Within r²SCAN-D4//ωB97X-D3(BJ), electron-impact ion-pair formation from gas-phase TaOF3 giving TaF3⁺ and O⁻ (remark: not checked against measurements) is found to have a thermochemical threshold energy at 0 K of 14.73 eV. Within r²SCAN on r²SCAN+rVV10 geometries, a Cl atom (in Cl3H2HfO3Si; bonded to Si; one of 3 alike) of the adsorbed product of the step Hf-O-H* + SiCl4 → Hf-O-SiCl3* + HCl (earlier: HfCl4 binds at O-H and loses Cl as HCl, then H2O replaces the grafted group's Cl with OH, releasing HCl (three times)) on silanol-terminated SiO2 (α-cristobalite, (101) face) with 4.9 single ≡Si–OH sites per nm² (coverage 0.61 per nm²) (remark: the product may have lower forms) is found to have a Bader charge of Cl (ground state) of -0.74 e, a Bader charge of Cl (with the core hole, counting its charge) of 0.03 e and an adsorbate's gain of Bader electrons with the core hole (which overstates the charge transfer) of 0.06. Within transition-state theory on rev-vdW-DF2//r²SCAN+rVV10, the reaction Ta(NtBu)(NMe2)3 → C10H26N4Ta* + H* (by C-H scission; Ta(NtBu)(NMe2)3 = (tert-butylimido)tris(dimethylamido)tantalum) at a full inhibitor layer of butanethiol (bound by BuSH → C4H9* + S* + ½ H2; 2.7 per nm²) on bare W(110) (1.48 nm² cell, gas at 10 Pa) (remark: not checked against measurements; with estimated vibrations) is found to have a Arrhenius activation energy of the reaction from the adsorbed state (250 °C) of 1.09 eV, a log10 of the rate constant of the reaction from the adsorbed state in s⁻¹ (250 °C) of -1.4, a log10 of the reverse rate constant in s⁻¹ (250 °C) of 9.5 and a log10 of the reaction probability per collision (250 °C) of -14.3. Within ωB97M-V/SMD//B3LYP-D4 with 12 explicit outer waters, [Co(C3H5NO2S)(H2O)3] (solvent: water) (octahedral, quartet, ligand bound by 1 amine N, 1 carboxyl O and 1 thiol S; ligand, in any protonation state: L-cysteinate) is found to have a total intrinsic atomic orbital charge on the outer waters of -0.03 e. An ordered monolayer of the sulfonic acid C12H26O3S (R-SO3H → RSO3* + ½ H2, R = dodecyl) on clean ruthenium (0001) surface (3.17 molecules per nm², 1 per cell) was studied in rev-vdW-DF2 (remark: this kind of calculation missed its lab check; such changes were mostly too negative), where its change in work function on coating equals -2.48 eV. Ru3(CO)12(s) → Ru3(CO)12(g) (molecular crystal, space group P21/c, 4 formula units per primitive cell) was studied in rev-vdW-DF2 (remark: this method missed its lab check on differences between like compounds), where its change in zero-point energy on sublimation equals -6.6 kJ/mol. gaseous Ru(allyl)I(CO)2 (name: (allyl)dicarbonyliodoruthenium) was studied in r²SCAN-D4//ωB97X-D3(BJ) (remark: not checked against measurements; probably a little low, as the bonds to iodine come out too short), where its vertical electron affinity equals 1.52 eV and its anion vertical detachment energy equals 2.70 eV. the gas-phase reaction RuHI2 → RuI + HI was studied in ωB97M-V//PBE0-D3(BJ) (remark: not checked against measurements; unsure, as CCSD(T) disagrees; spin-orbit coupling is treated only roughly), where its reaction enthalpy at 298 K equals 181.3 kJ/mol, its Gibbs energy of reaction at 298 K and 1 bar equals 145 kJ/mol, its Gibbs energy of reaction at 500 K and 1 bar equals 118 kJ/mol and its Gibbs energy of reaction at 700 K and 1 bar equals 91 kJ/mol. A Zn atom (bonded to 4 O at 1.91 to 2.04 Å) in amorphous InGaZnO4 (cooled at 270 K/ps) (defect-free, quenched sample 8) was studied in r²SCAN with semicore states (remark: such values missed their lab check; a learned potential made the glass), where its quadrupole coupling C_Q of ⁶⁷Zn equals -27.6 MHz. the gas-phase dissociative ionization e⁻ + Rh(cod) → Rh + cod⁺ + 2 e⁻ (cod: 1,5-cyclooctadiene) was studied in B2GP-PLYP-D3(BJ)//ωB97X-D3(BJ) (remark: not checked against measurements; a ground state's spin is unsure; an atom's spin-orbit lowering may be too small), where its thermochemical threshold energy at 0 K equals 11.64 eV. A vacancy of Ga next to interstitial H in zinc-blende GaAs in F-43m (charge 0, spin 1, about Cs symmetry, nucleus: Ga with 4 As at 2.45 to 2.47 Å, 2.45 Å from the atom with the most spin, mean of 2 alike) was studied in PBEsol on HSE06 geometries (remark: the ground state is unsure; not a gapped ground state in this method; rough, as it's sensitive to the k-mesh; the isotropic part lacks core polarization), where its isotropic ⁶⁹Ga hyperfine coupling a equals -4.03 MHz and its axial ⁶⁹Ga hyperfine coupling b (A∥ = a + 2b) equals 2.94 MHz. the elementary step Ti(HI)(NH)I* → Ti(NH)I* + HI* on TiN(100) with mixed N/Ti termination was studied in harmonic transition-state theory on rev-vdW-DF2 (remark: this method missed its lab check on barriers), where its log10 of the forward rate constant in s⁻¹ (200 °C) equals 9.9, its log10 of the forward rate constant in s⁻¹ (300 °C) equals 10.5, its log10 of the forward rate constant in s⁻¹ (400 °C) equals 10.9 and its log10 of the backward rate constant in s⁻¹ (300 °C, per site at unit coverages) equals 12.6.